First-principles data

- LuPtP in P-6m2, geometry optimized at the r²SCAN level: HSE06 + Boltzmann transport with a constant mean free path (remark: the same calculation in r2SCAN missed its lab check; the lattice has imaginary phonons at 295 K in one or more functionals; a component's sign depends on the scattering that is assumed) initial slope dρ_H/dB of the ordinary Hall resistivity for B ∥ a at 295 K (negative if electron-like) -0.460 ×10⁻¹⁰ m³/C, low-field ordinary R_H (295 K, H ∥ c) 11.6 ×10⁻¹⁰ m³/C, directional mean of the ordinary Hall coefficient for ω_cτ ≪ 1 at 295 K (R_H < 0 for electrons) 3.56 ×10⁻¹⁰ m³/C
- gaseous WHF4⁻, triplet, anion of: tetrafluorohydridotungsten: PBE0-D3(BJ)//ωB97X-D3(BJ) (remark: the singlet is spin-contaminated, so the true gap is probably about twice this) relative electronic energy of the singlet (triplet = 0) 0.40 eV
- InGaZnO4 (R3m) containing 1.4×10²¹ cm⁻³ of Ge_Zn defects (11.1% of Zn sites), Ga and Zn on separate crystal planes, periodically arranged neutral dopants, cell fixed to the undoped r2SCAN one, spin-orbit interaction omitted: LAK on r²SCAN geometries (remark: the same calculation in HSE06 missed its lab check) calculated Δ(E_C − E_V) of the pristine host with the same density n of jellium-compensated electrons 0.033 eV, optical bandgap increase of the undoped host with as many excess electrons in a homogeneous neutralizing background 1.894 eV, electron optical effective mass (undoped host, same electron concentration, jellium background) 0.623 m0, unscreened plasma energy E_p of the undoped host with an equal conduction-electron density on a uniform positive background 2.46 eV
- hydroxylated monoclinic ZrO2(-111) surface (4.5 bridging OH/nm²), O atom (in C3H5O2; bonded to C; accepting 2 H bonds from O) of reacted EtCOOH (split into C3H5O2 (on Zr) and H (on O)), 0.75 nm⁻² coverage: HSE06 ΔSCF on r²SCAN+rVV10 geometries (remark: not checked against measurements; other products may be lower) core-level O 1s binding-energy shift (relative to O bonded to C in gaseous EtCOOH) -1.79 eV
- gas-phase dissociation InMe(SiH3)⁻ → In(SiH3)⁻ + CH3: ωB97M-V//ωB97X-D3(BJ) (remark: not checked against measurements) energy of dissociation at 0 K 2.20 eV
- α-GeSe in Pnma, N(i): HSE06 nearest-neighbour N–Ge distance, charge state +1 1.87 Å, nearest-neighbour N–Se distance, charge state -1 1.87 Å, nearest-neighbour N–Ge distance, charge state -3 1.86 Å
- monoclinic HfO2, W(i), charge -3, spin 1/2, about C1 symmetry, nucleus: W with 4 O at 2.09 to 2.23 Å and 6 Hf at 2.57 to 2.75 Å, part of the defect and with the most spin: HSE06 (remark: this charge is never the stable one) spin-up minus spin-down electron count in the atom's Voronoi cell 0.454 electrons, l = 0 projected spin population in the atom's PAW sphere 0.113 electrons, local p-channel spin population (PAW-sphere projection) 0.008 electrons, atomic d spin population ρ_d (PAW sphere) 0.270 electrons, f-electron spin density integrated over the atomic PAW sphere 0.001 electrons
- (0001)-oriented α-Al2O3 with a hydroxylated surface (5.1 terminal and 5.1 bridging OH sites/nm²), band of the Al-O stretch of OH bonded to Al (mixed with the motion of the slab's own bonds; 7 modes per cell), 1.4 nm² surface cell: PBEsol (remark: such values missed their lab check in r2SCAN+rVV10) intensity-weighted band centre (harmonic) 851 cm-1